Computed values

Calculations on AlH3(N(CH3)3) adsorbed on Al/Cu-terminated η2-CuAl(001) (axes b < c < a) with RPBE//rev-vdW-DF2 (remark: the same calculation in rev-vdW-DF2 missed its lab check) yield an adsorption energy (negative if bound) of -1.30 eV and a formation energy (against Al(s), CH4(g), NH3(g) and H2(g)) of 2.07 eV.

With r2SCAN+rVV10//rev-vdW-DF2, we obtain for CH3CH(CH3)OH* on Ru(0001) bearing 1.9 pre-adsorbed 1,3-cyclohexadiene (chd) molecules per nm² (1.59 nm² cell, chd: 1,3-cyclohexadiene) (remark: the same calculation in rev-vdW-DF2 missed its lab check on clean surfaces) an adsorption energy (negative if bound) of -0.76 eV.

With RPBE//rev-vdW-DF2, we obtain for AlH2I adsorbed on Al/Cu-terminated θ-CuAl2(101) (remark: the same calculation in rev-vdW-DF2 missed its lab check) an adsorption energy (negative if bound) of -1.09 eV and a formation energy (against Al(s), HI(g) and H2(g)) of -1.21 eV.

Calculations on NO adsorbed on a free monolayer of WS2 (coverage 0.72 per nm², intact) with r2SCAN+rVV10 (remark: not checked against measurements) yield an adsorption energy (negative if bound) of -0.13 eV.

With RPBE//rev-vdW-DF2, we obtain for a SiCl2 adsorbate on Si-terminated Mo3Si(110) bearing 4.4 Cl atoms nm⁻² (1.35 nm² cell) (remark: the same calculation in rev-vdW-DF2 missed its lab check on clean surfaces) an adsorption energy (negative if bound) of -1.62 eV and a change in adsorption energy from the clean surface (positive if weaker) of 0.03 eV.

Calculations on HCOOH* on Br-precovered Mo(321), 6.3 Br nm⁻² (1.11 nm² cell) with RPBE//rev-vdW-DF2 (remark: the same calculation in rev-vdW-DF2 missed its lab check on clean surfaces) yield an adsorption energy (negative if bound) of 0.42 eV and a change in adsorption energy from the clean surface (positive if weaker) of 1.49 eV.

Calculations on CoCp2 adsorbed on fluorinated rutile TiO2(110), with 5.2 terminal F and 5.2 bridging F per nm² (coverage 0.87 per nm², intact) with HSE06-D3//r2SCAN+rVV10 (remark: not checked against measurements; a self-trapped state could be lower; the gap nearly closes, so it's sensitive to the cell and method; depends on the slab's thickness; the surface is metastable, as it has a lower form) yield an adsorption energy (negative if bound) of -2.29 eV.

With optB88-vdW//rev-vdW-DF2, we obtain for O3 on Rh(100) (remark: the same calculation in rev-vdW-DF2 missed its lab check; a stray imaginary mode, so a lower structure may lie near; some starts fell apart, so it may be short-lived) an adsorption energy (negative if bound) of -3.22 eV and a formation energy (against H2O(g) and H2(g)) of 5.30 eV.

Calculations on hexafluorobutadiene adsorbed on chlorinated monoclinic HfO2(-111), with 2.3 terminal Cl and 6.9 bridging Cl per nm² (coverage 0.76 per nm², intact) with HSE06-D3//r2SCAN+rVV10 (remark: not checked against measurements) yield an adsorption energy (negative if bound) of -0.43 eV.

Calculations on BF3 on hydroxylated β-Ga2O3(010) with 5.8 nm⁻² terminal and 5.8 nm⁻² bridging OH (coverage 0.73 per nm², intact) with r2SCAN+rVV10 (remark: not checked against measurements; a bond of the surface opens) yield an adsorption energy (negative if bound) of -1.67 eV.

Calculations on AlH(CH3)2 adsorbed on Al/Sc-terminated Al3Sc(111) precovered with 10.3 Sc per nm² (1.16 nm² cell) with r2SCAN+rVV10//rev-vdW-DF2 (remark: the same calculation in rev-vdW-DF2 missed its lab check on clean surfaces; the program warned about an electronic state; it may split as it lands) yield an adsorption energy (negative if bound) of -2.95 eV.

Calculations on CH3CH2NHCH3 on the mixed cobalt/silicon-terminated CoSi2 (110) surface with r2SCAN+rVV10//rev-vdW-DF2 (remark: the same calculation in rev-vdW-DF2 missed its lab check) yield an adsorption energy (negative if bound) of -1.36 eV and a formation energy (against CH4(g), NH3(g) and H2(g)) of 1.37 eV.